{"compound": "gas-phase reaction PH3 → PH2 + H", "method": "ωB97M(2)//PBE0-D3(BJ)", "298 K enthalpy of reaction [kJ mol⁻¹]": 346.1}
{"compound": "vapor-phase oxidative addition (OA) step PtCl₂(CO) + NH₃ → PtH(NH₂)Cl₂(CO)", "method": "PW6B95-D3(BJ)//ωB97X-D3(BJ)", "remark": "the same calculation in ωB97M-V missed its lab check on transition metals' reaction enthalpies", "H(products) − H(reactants) at 298 K [kJ mol⁻¹]": 32.3}
{"compound": "gas-phase reaction Zr(nPr)(NMe2)3 → ZrH(NMe2)3 + propene", "method": "ωB97M-V//PBE0-D3(BJ)", "remark": "not checked against measurements", "molar enthalpy of reaction, Δ_rH_m, at 298 K [kJ mol⁻¹]": 104.4, "free energy change ΔG for the reaction at 298 K, 1 bar [kJ mol⁻¹]": 54, "free energy change ΔG for the reaction at 500 K, 1 bar [kJ mol⁻¹]": 18, "free energy change ΔG for the reaction at 700 K, 1 bar [kJ mol⁻¹]": -18}
{"compound": "gas-phase reaction CH3N(CH3)CH2CHCH2 → CH3N(CH3)CHCHCH2 + H", "method": "rev-vdW-DF2//PBE0-D3(BJ)", "remark": "not checked against measurements", "298 K enthalpy of reaction [kJ mol⁻¹]": 307.3}
{"compound": "the gas-phase reaction Al(CH3)2Cp → AlCp + C2H6", "method": "ωB97M-V//PBE0-D3(BJ)", "remark": "not checked against measurements", "298 K enthalpy of reaction [kJ mol⁻¹]": 48.2}
{"compound": "gas-phase reaction Al(C2H5)2(acac) → Al(CH3C(O)CHC(CH2)O)(C2H5) + C2H6", "system": "acac: acetylacetonate", "method": "ωB97M-V//PBE0-D3(BJ)", "remark": "not checked against measurements", "298 K enthalpy of reaction [kJ mol⁻¹]": 94.0}
{"compound": "the gas-phase ligand exchange Zn(CH3)2 + BH3 → ZnH(CH3) + BH2CH3", "method": "CCSD(T)//ωB97X-D3(BJ)", "remark": "not checked against measurements", "H(products) − H(reactants) at 298 K [kJ mol⁻¹]": -17.9}
{"compound": "gas-phase oxidative addition MoCp(CO)(NO) + SiH2Cl2 → MoH(SiHCl2)Cp(CO)(NO)", "method": "r2SCAN-D4//ωB97X-D3(BJ) (ωB97X-V for some structures)", "remark": "the same calculation in ωB97M-V missed its lab check on transition metals' reaction enthalpies; the bond is only partly broken in the product", "H(products) − H(reactants) at 298 K [kJ mol⁻¹]": -176.1}
{"compound": "gas-phase reaction Ir(Me-amd)(CO)2 → Ir(CO)2 + Me-amd", "system": "Me-amd: N,N'-dimethylacetamidinate", "method": "rev-vdW-DF2//PBE0-D3(BJ)", "remark": "not checked against measurements; spin-orbit coupling is treated only roughly", "298 K enthalpy of reaction [kJ mol⁻¹]": 419.8}
{"compound": "gas-phase reaction Ga(OtBu)3 + HF → GaF(OtBu)2 + tBuOH", "method": "ωB97M-V//PBE0-D3(BJ)", "remark": "not checked against measurements", "molar enthalpy of reaction, Δ_rH_m, at 298 K [kJ mol⁻¹]": -19.5, "free energy change ΔG for the reaction at 298 K, 1 bar [kJ mol⁻¹]": -36, "free energy change ΔG for the reaction at 500 K, 1 bar [kJ mol⁻¹]": -49, "free energy change ΔG for the reaction at 700 K, 1 bar [kJ mol⁻¹]": -63}
{"compound": "gas-phase reaction SnH3(NEtMe) → SnH2 + HNEtMe", "method": "ωB97M(2)//PBE0-D3(BJ)", "remark": "not checked against measurements", "molar enthalpy of reaction, Δ_rH_m, at 298 K [kJ mol⁻¹]": 68.7}
{"compound": "gas-phase protolysis Co(acac)2 + HCl → Co(acac)Cl + Hacac", "system": "Hacac: acetylacetone (enol), acac: acetylacetonate", "method": "r2SCAN-D4//ωB97X-D3(BJ)", "remark": "the same calculation in ωB97M-V missed its lab check on transition metals' reaction enthalpies", "H(products) − H(reactants) at 298 K [kJ mol⁻¹]": 32.2}